Simulation summary

monoclinic HfO$_{2}$, Ti-vacancy pair (Ti$_\text{Hf}$–V$_\text{O}$), global-minimum configuration found for each charge state by HSE06 (remark: not checked against measurements) → min eig(P$_{ij}$), elastic dipole tensor, q = +2, E$_{F}$ − E$_{VBM}$ = 0 (positive for expansion) -14.0 eV, intermediate principal component of the defect elastic dipole in charge state +2, Fermi energy at the valence-band maximum, positive for a defect that expands the host -4.1 eV, highest elastic dipole principal value for the defect with charge +2, Fermi level at the top of the valence band (expansion positive) 0.2 eV